{"formula": "bare amorphous HfO2", "case": "etch step SOCl2(g) → Cl (on 1 Hf) + SOCl (on 1 Hf and 1 O) (SOCl2 breaking its S-Cl bond), 1.19 nm² cell", "xc": "RPBE//r²SCAN+rVV10", "remark": "not checked against measurements; one patch of a glass that a learned potential made", "adsorption energy before reaction (negative if bound) [eV]": -0.36, "ΔE from the separated reactants to the product [eV]": -1.07}
{"formula": "adsorbate-free Al(111)", "case": "reaction Hf(NMe2)4 → Hf(NMe2)3* + NMe2* (dissociative adsorption), 1.10 nm² cell", "xc": "rev-vdW-DF2//r²SCAN+rVV10", "remark": "not checked against measurements", "adsorption energy before reaction (negative if bound) [eV]": -1.76, "ΔE_rxn from the separated reactants to the product [eV]": -1.21, "reaction energy at the most stable site found, from separated reactants to product [eV]": -1.40}
{"formula": "α-cristobalite SiO2(101) with a single-silanol density of 4.9 nm⁻²", "case": "reaction O-H* + AlHMe2 → O-AlMe2* + H2 (first ligand exchange), 1.63 nm² cell", "xc": "r²SCAN+rVV10", "remark": "not checked against measurements", "reactant adsorption energy (negative if bound) [eV]": -1.36, "reaction energy after byproduct desorption, relative to the separated reactants [eV]": -2.20, "E(separated products) − E(separated reactants) at the best site found [eV]": -2.54, "energy of reaction with all products still adsorbed, relative to the isolated reactants [eV]": -2.25, "gaseous product desorption energy [eV]": 0.04}
{"formula": "adsorbate-free Cu(111)", "case": "reaction BCl3 → BCl2* + Cl* (dissociative adsorption), 0.88 nm² cell", "xc": "r²SCAN+rVV10", "remark": "not checked against measurements", "adsorption energy before reaction (negative if bound) [eV]": -0.73, "ΔE_rxn from the separated reactants to the product [eV]": -1.01, "reaction energy at the most stable site found, from separated reactants to product [eV]": -1.12}
{"formula": "AlN (10-10) facet with one Al–NH2 bond per top Al and one N–H bond per top N", "case": "reaction N-AlMe(OiPr)* + N → N-Al(OiPr)(CH2)* + NH (hydrogen abstraction by a radical; following N-H* + AlMe2(OiPr) → N-AlMe(OiPr)* + CH4; the grafted Al is bonded to one N and one NH2 of the surface), 0.93 nm² cell", "xc": "RPBE//r²SCAN+rVV10", "remark": "not checked against measurements; no other adsorption site was searched", "reactant adsorption energy (negative if bound) [eV]": 0.04}
{"formula": "clean GaAs (110) facet", "case": "reaction AsH3(g) → AsH2* + H* (dissociative adsorption; AsH2 goes to the Ga atom and H to the As atom) at two bonded surface atoms (bare Ga and bare As), 1.35 nm² cell", "xc": "rev-vdW-DF2//r²SCAN+rVV10", "remark": "not checked against measurements", "adsorption energy before reaction (negative if bound) [eV]": -0.50, "ΔE_rxn from the separated reactants to the product [eV]": -0.57}
{"formula": "Si(110) surface with all other surface sites capped by H", "case": "reaction NH3(g) → NH2* + H* (dissociative adsorption) at two top atoms that surface each other across a trough (bare Si and bare Si), 1.25 nm² cell", "xc": "ωB97M-V//r²SCAN+rVV10", "remark": "not checked against measurements", "adsorption energy before reaction (negative if bound) [eV]": -1.87, "ΔE_rxn from the separated reactants to the product [eV]": -2.87}
{"formula": "(100)-oriented β-ZrF4 surface", "case": "ligand transfer F* + AlCl(CH3)2 → CH3* + AlFCl(CH3), which hands CH3 to a top Zr atom (originally bonded to 6 F), 1.54 nm² cell", "xc": "RPBE//r²SCAN+rVV10", "remark": "not checked against measurements", "adsorption energy before reaction (negative if bound) [eV]": -0.39, "reaction energy ΔE = E(separated products) − E(separated reactants) [eV]": 0.61, "energy of the adsorbed products relative to the separated reactants, before desorption [eV]": -0.04, "E_des of the gaseous product [eV]": 0.66}
{"formula": "hydroxylated wurtzite ZnO(0001), with 5.6 bridging OH per nm²", "case": "reaction O-H* + SnMe4 → O-SnMe3* + CH4 (first ligand exchange), 1.08 nm² cell", "xc": "rev-vdW-DF2//r²SCAN+rVV10", "remark": "not checked against measurements; the polar slab has an unscreened field", "adsorption energy before reaction (negative if bound) [eV]": -0.38, "net reaction energy including product desorption, from separated reactants to separated products [eV]": -0.78, "energy of the separated products relative to the separated reactants, at the best site found [eV]": -0.91, "E(adsorbed products) − E(separated reactants), before desorption [eV]": -0.95, "product desorption energy [eV]": 0.16}
{"formula": "H-terminated Si(001)-(2×1) apart from the reaction site, with one subsurface Sb atom directly below the reaction site", "case": "reaction Si2H6(g) → SiH3* + SiH3* (dissociative adsorption) at the two atoms of one dimer (bare Si and bare Si), 2.36 nm² cell", "xc": "rev-vdW-DF2//r²SCAN+rVV10", "remark": "not checked against measurements", "adsorption energy before reaction (negative if bound) [eV]": -0.43, "ΔE_rxn from the separated reactants to the product [eV]": -1.65}
{"formula": "Ge(100)-(2×1), with one Cl on each dimer atom", "case": "etch step Cl2(g) → Cl (on its neighbour Ge) + Cl (on the site's own Ge), with the surface's Ge-Ge (the named bond) parted (the first reaction of Cl2 near the Ge-Ge back bond of (*Ge)2GeCl2; once the site has reacted with 1 Cl2), 1.28 nm² cell", "xc": "HSE06-D3(BJ)//r²SCAN+rVV10 with a ωB97M-V cluster correction", "remark": "not checked against measurements; includes the strain of a crowded layer", "adsorption energy before reaction (negative if bound) [eV]": -0.23, "ΔE from the separated reactants to the product [eV]": -2.18}
{"formula": "β-Si3N4(0001) with OH and NH coverages of 6.0 and 6.0 nm⁻²", "case": "etch step (*N)2(*NH)Si(OH) + HF(g) → (*N)2SiF(OH)···*NH2 (HF adding across the Si-N back bond (to *NH), with a neighbouring group of the surface as the proton's relay), 1.50 nm² cell", "xc": "HSE06-D3(BJ)//r²SCAN+rVV10 with a ωB97M-V cluster correction", "remark": "not checked against measurements; the surface is metastable, as it has a lower form", "reactant adsorption energy (negative if bound) [eV]": -0.43, "reaction energy ΔE_r (product relative to isolated reactants) [eV]": 0.44}
{"formula": "H-terminated GaN(000-1)", "case": "reaction Ga(CH3)3(g) + H* → Ga(CH3)2* + CH4(g) (exchange with a surface group; the molecule's C atom bonds to the surface group's H atom, and the rest of the molecule stays on the surface) at a surface N atom, H on three top atoms in four, 1.05 nm² cell", "xc": "ωB97M-V//r²SCAN+rVV10", "remark": "not checked against measurements", "adsorption energy before reaction (negative if bound) [eV]": -1.83, "net reaction energy including product desorption, from separated reactants to separated products [eV]": -0.98, "E(adsorbed products) − E(separated reactants), before desorption [eV]": -1.18, "product desorption energy [eV]": 0.19}
{"formula": "clean Si(001)-2×1", "case": "reaction PH3(g) → PH2* + H* (dissociative adsorption; PH2 goes to the Si atom and H to the P atom) at the two atoms of one dimer (bare Si and bare P), 2.36 nm² cell", "xc": "rev-vdW-DF2//r²SCAN+rVV10", "remark": "not checked against measurements; the adsorbed state is at another site", "adsorption energy before reaction (negative if bound) [eV]": -1.06}
{"formula": "bare CoSi2(111), ending in a Si-Co-Si trilayer", "case": "etch step Cl2(g) → 2 Cl (each on 1 Co and 1 Si) (Cl2 breaking its Cl-Cl bond), 1.10 nm² cell", "xc": "rev-vdW-DF2//r²SCAN+rVV10", "remark": "not checked against measurements", "adsorption energy before reaction (negative if bound) [eV]": -0.22, "ΔE from the separated reactants to the product [eV]": -3.72}
{"formula": "H-terminated Si0.5Ge0.5(100)-(2×1) with one H per dimer atom", "case": "etch step (*Ge)2(*GeH)SiH + H2O(g) → (*Ge)(*GeH)SiH(OH) + *GeH (H2O breaking the Si-Ge back bond), at the Si that starts bonded to H at 1.49, Ge at 2.38, Ge at 2.39 and Ge at 2.45 Å, whose 2.39 Å bond breaks, 1.22 nm² cell", "xc": "RPBE//r²SCAN+rVV10", "remark": "not checked against measurements; one random arrangement of the alloy", "reactant adsorption energy (negative if bound) [eV]": 0.12, "reaction energy ΔE_r (product relative to isolated reactants) [eV]": 0.37, "reaction energy from separated reactants to product at the most favorable site found [eV]": 0.32}
{"formula": "α-Al2O3(0001), hydroxylated, 15.3 bridging OH groups/nm²", "case": "reaction O-AlMeCl* + H2O → O-AlCl(OH)* + CH4 (co-reactant's ligand exchange; following O-H* + AlMe2Cl → O-AlMeCl* + CH4; the grafted Al is bonded to one O and two OH of the surface), 1.37 nm² cell", "xc": "ωB97M-V//r²SCAN+rVV10", "remark": "not checked against measurements", "adsorption energy before reaction (negative if bound) [eV]": -0.63, "net reaction energy including product desorption, from separated reactants to separated products [eV]": -1.83, "E(adsorbed products) − E(separated reactants), before desorption [eV]": -2.04, "product desorption energy [eV]": 0.20}
{"formula": "stepped 4H-SiC(000-1) surface with bilayer steps, H-terminated except at the reaction site", "case": "reaction SiH2(g) → SiH2* (addition to dangling bonds; the Si atom bridges the two sites) at two neighbouring atoms of a step's edge (bare Si and bare Si), 2.62 nm² cell", "xc": "HSE06-D3(BJ)//r²SCAN+rVV10", "remark": "not checked against measurements; a structure isn't fully relaxed; its electronic state is in doubt; one of the step's bonds has already formed", "adsorption energy before reaction (negative if bound) [eV]": -2.93}
{"formula": "monoclinic ZrO2(-111) ALD starting surface with 4.5 bridging hydroxyls (OH) per nm²", "case": "reaction (O)2Zr(NMe2)2* + H2O → (O)2Zr(NMe2)(OH)* + HNMe2 (co-reactant's ligand exchange; following O-H* + Zr(NMe2)4 → O-Zr(NMe2)3* + HNMe2 and then O-H* + O-Zr(NMe2)3* → (O)2Zr(NMe2)2* + HNMe2; the grafted Zr is bonded to four O of the surface), 1.33 nm² cell", "xc": "RPBE//r²SCAN+rVV10", "remark": "not checked against measurements", "adsorption energy before reaction (negative if bound) [eV]": -0.81, "net reaction energy including product desorption, from separated reactants to separated products [eV]": -0.22, "energy of the separated products relative to the separated reactants, at the best site found [eV]": -1.21, "E(adsorbed products) − E(separated reactants), before desorption [eV]": -0.78, "product desorption energy [eV]": 0.56}
{"formula": "F-terminated β-Ga2O3(010) (11.6 F/nm²)", "case": "ligand transfer F* + BBr3 → Br* + BFBr2, which hands Br to a top Ga atom (originally bonded to 3 F and 2 O), 1.37 nm² cell", "xc": "RPBE//r²SCAN+rVV10", "remark": "not checked against measurements; the surface is metastable, as it has a lower form", "adsorption energy before reaction (negative if bound) [eV]": -0.36, "energy of the separated products relative to the separated reactants, in the most stable surface configuration found [eV]": -1.01}
{"formula": "bare Ti(0001)", "case": "etch step CF4(g) → CF3 (on 3 Ti) + F (on 3 Ti) (CF4 breaking its C-F bond), 1.19 nm² cell", "xc": "RPBE//r²SCAN+rVV10", "remark": "not checked against measurements; its electronic state is in doubt; r2SCAN+rVV10's magnetism here may be an artefact", "adsorption energy before reaction (negative if bound) [eV]": 0.09, "ΔE from the separated reactants to the product [eV]": -2.50}
{"formula": "clean anatase TiO2 (101) slab", "case": "etch step SF6(g) → F (on 1 Ti) + SF5 (on 1 O) (SF6 breaking its S-F bond), 1.16 nm² cell", "xc": "RPBE//r²SCAN+rVV10", "remark": "not checked against measurements", "adsorption energy before reaction (negative if bound) [eV]": 0.23, "ΔE from the separated reactants to the product [eV]": -0.11}
{"formula": "H-covered 2×2 InP(001) surface", "case": "reaction Mg(C5H5)2(g) + H* → MgC5H5* + C5H6(g) (exchange with a surface group; the molecule's C atom bonds to the surface group's H atom, and the rest of the molecule stays on the surface) at a surface P atom, one H on each dimer, 1.39 nm² cell", "xc": "r²SCAN+rVV10", "remark": "not checked against measurements", "adsorption energy before reaction (negative if bound) [eV]": -0.91, "net reaction energy including product desorption, from separated reactants to separated products [eV]": 0.15, "E(adsorbed products) − E(separated reactants), before desorption [eV]": -0.36, "product desorption energy [eV]": 0.51}
{"formula": "adsorbate-free Rh(111)", "case": "reaction AlCl3 → AlCl2* + Cl* (dissociative adsorption), 0.99 nm² cell", "xc": "rev-vdW-DF2//r²SCAN+rVV10", "remark": "not checked against measurements; its electronic state is in doubt; r2SCAN+rVV10's magnetism here may be an artefact", "adsorption energy before reaction (negative if bound) [eV]": -2.10, "ΔE_rxn from the separated reactants to the product [eV]": -2.21, "reaction energy at the most stable site found, from separated reactants to product [eV]": -2.34}
{"formula": "adsorbate-free Mo(110)", "case": "etch step NF3(g) → F (on 3 Mo) + NF2 (on 1 Mo) (NF3 breaking its N-F bond), 1.12 nm² cell", "xc": "rev-vdW-DF2//r²SCAN+rVV10", "remark": "not checked against measurements", "adsorption energy before reaction (negative if bound) [eV]": -0.40, "ΔE from the separated reactants to the product [eV]": -4.13}
{"formula": "bare amorphous InGaZnO4", "case": "etch step HF(g) → F (on 1 In and 1 Zn) + H (on 1 O) (HF splitting its H-F bond, starting over In and O), 1.16 nm² cell", "xc": "r²SCAN+rVV10", "remark": "not checked against measurements; one patch of a glass that a learned potential made", "adsorption energy before reaction (negative if bound) [eV]": -0.87, "ΔE from the separated reactants to the product [eV]": -1.71}
{"formula": "InF3(01-12) facet", "case": "ligand transfer F* + BCl3 → Cl* + BFCl2, which hands Cl to a top In atom (originally bonded to 6 F; already with 1 Cl in place of as many F), 1.17 nm² cell", "xc": "r²SCAN+rVV10", "remark": "not checked against measurements", "adsorption energy before reaction (negative if bound) [eV]": -1.29, "reaction energy ΔE = E(separated products) − E(separated reactants) [eV]": -0.59, "energy of the adsorbed products relative to the separated reactants, before desorption [eV]": -2.07, "E_des of the gaseous product [eV]": 1.48}